DFT results

- bare TiN(100) slab, reaction [C5HF6O2]* + Ru(EtCp)2 → EtCp* + [C5HF6O2]Ru(EtCp)* (Ru(EtCp)2 = bis(ethylcyclopentadienyl)ruthenium) at a full inhibitor layer of hexafluoroacetylacetone (enol) (bound by Hhfac → C5HO2F6* + ½ H2; 2.8 per nm²), surface cell area 1.78 nm², p = 10 Pa: transition-state theory on r2SCAN+rVV10 (remark: not checked against measurements; from a constrained structure, not a true saddle; its electronic state is in doubt; with estimated vibrations) log10 of the prefactor of the reaction from the adsorbed state in s⁻¹ (250 °C) 13.5, log10 of the rate constant of the reaction from the adsorbed state in s⁻¹ (250 °C) -66.4
- BH2Cl adsorbed on Ir(111): detailed balance with unit sticking on rev-vdW-DF2 (remark: this method missed its lab check on binding energies) log10 of the desorption rate constant in s⁻¹ (200 °C) -4.9, log10 of the desorption rate constant in s⁻¹ (300 °C) -1.1, log10 of the desorption rate constant in s⁻¹ (400 °C) 1.5
- monoclinic HfO2, hydrogen at an interstitial site complexed with interstitial oxygen (H_i–O_i), charge -1, C1 symmetry, local vibrational mode: the 3rd highest of 3, a bend or wag of H across its bond to O: r2SCAN (remark: may lie within the host's longitudinal optical band) isotope shift of the harmonic wavenumber (¹⁸O in place of ¹⁶O at the defect's O) -4.9 cm-1
- SiH2Cl2 adsorbed on Si-terminated ZrSi2(021) (axes c < a < b): r2SCAN+rVV10//rev-vdW-DF2 (remark: the same calculation in rev-vdW-DF2 missed its lab check on binding energies) harmonic free energy of adsorption at 10 Pa (200 °C) 0.74 eV, harmonic free energy of adsorption at 10 Pa (300 °C) 0.98 eV, harmonic free energy of adsorption at 10 Pa (400 °C) 1.22 eV
- CaF2 in Fm-3m, O on F's site, in its lowest form at each charge: HSE06 (remark: the supercell may bias an open shell's anisotropy; not checked against measurements) lowest principal value of the elastic dipole (positive if it expands the crystal) (charge 0) -1.6 eV, middle principal value of the elastic dipole (positive if it expands the crystal) (charge 0) 2.6 eV, highest principal value of the elastic dipole (positive if it expands the crystal) (charge 0) 2.6 eV
- amorphous Ta2O5 with 4.7×10¹⁴ OH/cm², reaction O-[C3H9Si]* + Ru(EtCp)2 → O-Ru(EtCp)* + [C3H9Si]EtCp (Ru(EtCp)2 = bis(ethylcyclopentadienyl)ruthenium) at a full inhibitor layer of (dimethylamino)trimethylsilane (bound by SiMe3(NMe2) + H* → SiC3H9* + C2H7N; 3.9 per nm²), less one molecule per cell,, surface cell area 1.27 nm²: rev-vdW-DF2//r2SCAN+rVV10 (remark: not checked against measurements; a higher saddle may lie on the way; crowded by its periodic images; from a constrained structure, not a true saddle; one patch of a glass that a learned potential made; the slab has a lower form) activation barrier (from the adsorbed state) 3.06 eV
- acid dissociation [Ta(C6H4O2)(OH)3(H2O)] ⇌ [TaO(C6H4O2)(OH)2(H2O)]⁻ + H⁺ in water, ligand, in any protonation state: catecholate: DLPNO-CCSD(T)/CBS//B3LYP-D4 plus ωB97M-V/SMD solvation with no outer waters and a literature proton hydration energy (remark: the same calculation in ωB97M-V/SMD missed its lab check; the method's mean absolute error on like measurements is 4.4 log units) pKa at 25 °C 2.7
- bare Mo(110), surface Mo atom (bonded to 10 Mo, and to Cl and Mo of the adsorbate; 0.1 Å above the adsorbate-free surface's top heavy atom; one of 2 alike) beside the adsorbed product of the step MoCl3* → MoCl2* + Cl* (earlier: MoCl5 dissociates at its bond to Cl, then the fragment gives Cl to the face), coverage 0.89 per nm²: PBEsol ΔSCF on r2SCAN+rVV10 geometries (remark: its lab check passed, but had no case like this; the product may have lower forms) core-level Mo 3d5/2 binding energy (from the Fermi level, calibrated to one measured line) 227.89 eV, core-level Mo 3d5/2 binding-energy shift (relative to the substrate's own line) 0.00 eV
- bare Ru(0001), bis(ethylcyclopentadienyl)ruthenium adsorbed on a full inhibitor layer of butylamine (bound by BuNH2 → C4H10N* + ½ H2; 2.5 per nm²), less one molecule per cell,, 1.57 nm² cell: r2SCAN+rVV10 shortest distance from the molecule's C to the surface's Ru 2.11 Å, shortest distance from the molecule's Ru to the surface's Ru 2.59 Å, height of the precursor's Ru above the undisturbed layer's top heavy atom -2.1 Å, net Bader charge of the adsorbed molecule -0.62 e
- Ta2N in P-31m, O_i diffusion, along the fastest diffusion direction, in the (001) plane: r2SCAN+rVV10 + harmonic transition-state theory on rescaled r2SCAN geometries and vibrations (remark: not checked against measurements) log10 of the diffusivity in m²/s (100 °C) -24.0, log10 of the diffusivity in m²/s (400 °C) -16.2, log10 of the diffusivity in m²/s (800 °C) -12.6, activation energy of diffusion (Arrhenius slope at 400 °C) 1.29 eV, log10 of the diffusion prefactor D0 in m²/s (400 °C) -6.5
- the reaction CH2CHCHNC* → CH2CHCH* + CN* on Ni-terminated δ-Ni2Si(100) (axes b < a < c): r2SCAN+rVV10//rev-vdW-DF2 (remark: not checked against measurements) reaction energy (each species adsorbed separately) -0.22 eV
- bond cleavage in Ta(NH2)Cl* yielding Ta(NH2)* + Cl* on ε-TaN(10-11) terminated by N atoms: r2SCAN+rVV10//rev-vdW-DF2 (remark: the same calculation in rev-vdW-DF2 missed its lab check) activation barrier from the adsorbed reactant 0.72 eV
- α-cristobalite SiO2(101) with 4.9 single silanols per nm², Cl atom (in Cl3H3MoN2; bonded to Mo; one of 2 alike) of the adsorbed product of the step O-MoCl4* + N2H4 → O-MoCl3(NHNH2)* + HCl (earlier: MoCl5 binds at O-H and loses Cl as HCl), coverage 0.61 per nm²: r2SCAN ΔSCF on r2SCAN+rVV10 geometries (remark: not checked against measurements; the product may have lower forms) core-level Cl 2p3/2 binding-energy shift (relative to Cl bonded to H in gaseous HCl) -2.40 eV, initial-state part of the Cl 2p3/2 shift (relative to Cl bonded to H in gaseous HCl) 0.04 eV, final-state (screening) part of the Cl 2p3/2 shift (relative to Cl bonded to H in gaseous HCl) -2.44 eV
- LuSi in Cmcm, 0.2 at.% excess Si: PBEsol + dilute-defect thermodynamics (remark: the same calculation in r2SCAN missed its lab check on diffusion in compounds; a lower path may exist) effective activation energy at 300 °C of diffusion by the Si vacancy, formation plus migration (along a) 7.74 eV, effective activation energy at 300 °C of diffusion by the Si antisite-vacancy pair, formation plus migration (along a) 2.46 eV, effective activation energy at 300 °C of diffusion by the divacancy, formation plus migration (along a) 5.50 eV
- gaseous Co(CO)2(NO), name: dicarbonyl(nitrosyl)cobalt: ωB97M-V//ωB97X-D3(BJ) (remark: spin-contaminated; not a one-electron transition, so may not be a spectrum's first strong band) vertical ionization energy 7.85 eV
- rutile GeO2 in P4_2/mnm, vacancy-mediated titanium diffusion on the germanium sublattice, path: the lowest for long-range travel along one line, charge -4: PBEsol (remark: a rival form or path lies close; not checked against measurements) lowest principal value of the saddle's elastic dipole less the ground state's orientation average (positive if it expands the crystal) -4.8 eV, middle principal value of the saddle's elastic dipole less the ground state's orientation average (positive if it expands the crystal) 0.8 eV, highest principal value of the saddle's elastic dipole less the ground state's orientation average (positive if it expands the crystal) 16.4 eV
- third intermediate in the aqueous cleavage of the Si-O bond of SiF3-OB(OH)2 (a cluster model of borosilicate glass) by water, 3 further explicit waters, in pure water, associative path; at this point: adduct: B3LYP-D4/C-PCM Si-O distance (bond to the leaving group) 2.020 Å
- zinc-blende GaAs in F-43m, interstitial Na: DD-RSH-CAM (remark: a lower state may be missing; this method missed its lab check) highest stable charge 1 e, lowest stable charge 0.00 e
- gaseous VO(OH)⁻, quartet, anion of: hydroxooxovanadium: ωB97X-D3(BJ) zero-point energy 0.390 eV
- gas-phase reaction BMe2(OMe) → BHMe2 + HCHO: transition-state theory on r2SCAN-D4//PBE0-D3(BJ) (remark: not checked against measurements) log10 of the high-pressure rate constant in s⁻¹ (200 °C) -13.9, log10 of the high-pressure rate constant in s⁻¹ (300 °C) -9.2, log10 of the high-pressure rate constant in s⁻¹ (400 °C) -5.8
- amorphous Al2O3 with 7.2×10¹⁴ OH/cm², reaction iPrOH → OiPr* + H* (by O-H scission; iPrOH = isopropanol), surface cell area 1.11 nm²: optB88-vdW//r2SCAN+rVV10 (remark: r2SCAN+rVV10 missed its lab check on barriers; one patch of a glass that a learned potential made; the slab has a lower form) activation barrier (from the adsorbed state) 0.58 eV, transition-state energy (relative to the separated reactants) -0.69 eV
- the Sc vacancy on Sc-terminated C15 Al2Sc(100), ideal cut, lowest-energy termination: PBEsol (remark: not checked against measurements; uses lower magnetic states in which it wasn't relaxed; this ideal face wouldn't be stable in equilibrium) effective formation energy (against the bulk, stoichiometric crystal at 300 °C) -0.13 eV
- InGaZnO4 in P2/m, interstitial Ga, Ga and Zn ordered in rows, charge +2, spin 1/2, about Cs symmetry, nucleus: O with 1 Zn at 2.04 Å and 3 In at 2.10 to 2.16 Å, 2.1 Å from the atom with the most spin, mean of 2 alike: r2SCAN on HSE06 geometries (remark: this charge is never the stable one) net spin on the atom (in its Voronoi cell) 0.075 electrons
- amorphous In-Ga-Zn oxide (In:Ga:Zn = 4:2:3), H atom (neighbours Zn at 1.82 Å (which has 3 O), Zn at 1.82 Å (3 O), In at 2.13 Å (4 O); nearest O at 2.67 and 2.81 Å) at an O vacancy holding one H (charge +1; as H on metal; the missing O was bonded to 2 In and 2 Zn; nearest metals Zn at 1.8 Å, Zn at 1.9 Å, In at 2.0 Å, In at 2.6 Å and In at 3.7 Å): r2SCAN (remark: such values missed their lab check, which had only other elements; a learned potential made the glass) quadrupole coupling C_Q of ²H -0.034 MHz, field-gradient asymmetry η 0.32
- HI adsorbed on Ru/Si-terminated CsCl-type RuSi(110): rev-vdW-DF2 (remark: this method missed its lab check on binding energies) harmonic free energy of adsorption at 10 Pa (200 °C) 0.51 eV, harmonic free energy of adsorption at 10 Pa (300 °C) 0.72 eV, harmonic free energy of adsorption at 10 Pa (400 °C) 0.93 eV
- CH3NH2* → CH2NH2* + H* on Co/Si-terminated CoSi(100): harmonic transition-state theory on optB88-vdW//rev-vdW-DF2 (remark: the same calculation in rev-vdW-DF2 missed its lab check on barriers) log10 of the forward rate constant in s⁻¹ (200 °C) 1.2, log10 of the forward rate constant in s⁻¹ (300 °C) 3.1, log10 of the forward rate constant in s⁻¹ (400 °C) 4.4, log10 of the backward rate constant in s⁻¹ (300 °C, per site at unit coverages) 6.8, log10 of the reaction probability per collision from the gas (300 °C) -1.8
- ScRuSi in Pnma, (110) top surface, current in that plane and perpendicular to [001], single crystal with fully diffuse surfaces: r2SCAN + a Boltzmann size-effect model (remark: not checked against measurements; its bulk resistivity comes from a calculation that missed its lab check) thin-film resistivity at 295 K (5 nm thick) 133 μΩ cm, thin-film resistivity at 295 K (10 nm thick) 119 μΩ cm, thin-film resistivity at 295 K (20 nm thick) 113 μΩ cm
- Cl atom occupying the N lattice site of a freestanding h-BN single layer: HSE06 (remark: the conduction band edge is a weakly bound state; a charge is only barely stable; such values missed their lab check) transition level below conduction band (+2/+1) 5.86 eV, transition level below conduction band (+1/0) 5.57 eV
- formation of the CHF2CF2CH2⁺/F⁻ ion pair (cation rearranged) in electron collisions with free CHF2CF2CH2F molecules, parent molecule: 1,1,2,2,3-pentafluoropropane: PBE0-D3(BJ)//ωB97X-D3(BJ) (remark: not checked against measurements) thermochemical threshold energy at 0 K 9.22 eV
- diamond cubic Si in Fd-3m, interstitial Ti, charge +1, 3 unpaired electrons, no free-carrier scattering, 1e20 defects/cm³: r2SCAN + T-matrix and Boltzmann transport (remark: this method missed its lab check on dopants that give free carriers; leaves out scattering by the defect's spin or reorientation) lattice thermal conductivity at 200 K 150 W/(m K), lattice thermal conductivity at 400 K 74.8 W/(m K), lattice thermal conductivity at 600 K 51.1 W/(m K)
- monoanion [Cu(C4H3O6)(H2O)3]⁻ in water solution, square pyramidal, doublet, ligand bound by 1 alcohol O and 1 carboxyl O, protonated at alcohol O; ligand, in any protonation state: L-tartrate: B3LYP-D4/C-PCM with no outer waters O-H bond length of the most positive H 0.972 Å, zero-point energy 403.8 kJ/mol, coordination number of Cu 5
- ZrO2 in non-crystalline form, one Kr atom: r2SCAN on r2SCAN+rVV10 geometries (remark: not checked against measurements; a learned potential made the glass; may be too low, as a cell with no path isn't counted; in some cells a lower path may be missing, or one of the path's saddles is unconfirmed, so the barrier may be too low) barrier to permeation (highest point of the easiest path through the glass, relative to the free gas, median over 4 cells) 6.59 eV, barrier to diffusion (highest point of the easiest path through the glass, relative to the lowest site, median over 4 cells) 4.15 eV